| formula | symmetry | theory | result |
|---|---|---|---|
| BaIr4In2Ge4 | I-42m | r2SCAN meta-GGA | principal component of the electric field gradient at the barium site 0.61 ×10²¹ V/m²; asymmetry parameter of the electric field gradient at Ba 0.00; magnitude of the Ba quadrupole coupling constant 3.48 MHz; Ba NQR frequency ν_NQR (highest line) 1.74 MHz; principal component of the electric field gradient at the indium site -22.3 ×10²¹ V/m²; asymmetry parameter of the electric field gradient at In 0.49 |
| Sr2AuGa3 | Pmm2 | r2SCAN meta-GGA | net spin moment 0.00 Bohr magnetons per atom |
| SrCa4Rh | Immm | r2SCAN meta-GGA | dNN(Ca–Rh) 2.82 Å; dNN(Sr–Ca) 4.00 Å |
| LaPt4Al6 | P-6m2 | r2SCAN meta-GGA | 400–700 nm absorption cross section per volume of a sphere in water in the small-particle limit 20 μm²/μm³; 700–1350 nm absorption cross section per volume of a sphere in water in the small-particle limit 5.3 μm²/μm³ |
| CaZrAs2 | R3m | r2SCAN meta-GGA | magnitude of the Zr quadrupole coupling constant 12.3 MHz; Zr NQR frequency ν_NQR (highest line) 3.70 MHz |
| Tl2CuCo3F12 | P1 | HSE06 hybrid DFT | calculated Eg (direct) 1.85 eV; calculated Eg (with SOC) 1.84 eV |
| Y4Mg5Sn6 | Cmc2_1 | r2SCAN meta-GGA | per-atom electron population of the occupied Y(4d) states 2.1; DOS-weighted average of E − EF over occupied Y 4d states -2.30 eV; per-atom electron population of the occupied Sn(5s) states 1.5; DOS-weighted average of E − EF over occupied Sn 5s states -7.80 eV; per-atom electron population of the occupied Sn(5p) states 3.7; DOS-weighted average of E − EF over occupied Sn 5p states -2.41 eV |
| LaAuTeS | Pbcm | r2SCAN+rVV10 | per-atom electron population of the occupied La(5d) states 1.8; per-atom electron population of the occupied La(4f) states 0.2; lanthanum 4f band centre (filled states only, valence band top at zero) -1.81 eV; per-atom electron population of the occupied Au(5d) states 9.7; gold 5d band centre (filled states only, valence band top at zero) -4.09 eV; per-atom electron population of the occupied Te(5s) states 1.7 |
| KSbO3 | Pn-3 | r2SCAN shifted to the HSE06 gap | direct-transition absorption onset at α = 10 × 10⁴ cm⁻¹ 5.09 eV; direct absorption coefficient at 589 nm 0.00 per μm; ideal solar cell efficiency for a 0.5 μm thick absorber with direct absorption only 0.0 % |
| α-potassium nitrate | - | r2SCAN meta-GGA | per-atom electron population of the occupied K(3p) states 6.0; potassium 3p band centre (filled states only, valence band top at zero) -11.24 eV; per-atom electron population of the occupied N(2p) states 1.8; nitrogen 2p band centre (filled states only, valence band top at zero) -7.65 eV; per-atom electron population of the occupied O(2p) states 4.5; oxygen 2p band centre (filled states only, valence band top at zero) -2.99 eV |
| VGaSn | Pnma | r2SCAN meta-GGA | distance between nearest gallium atoms 2.55 Å; dNN(V–Ga) 2.60 Å; dNN(V–Sn) 2.83 Å |
| ScAl(BO3)2 | R-3 | r2SCAN meta-GGA | magnitude of the Al quadrupole coupling constant 1.14 MHz; Al NQR frequency ν_NQR (highest line) 0.341 MHz; principal component of the electric field gradient at the boron site 2.86 ×10²¹ V/m²; asymmetry parameter of the electric field gradient at B 0.00; magnitude of the B quadrupole coupling constant 2.81 MHz; B NQR frequency ν_NQR (highest line) 1.40 MHz |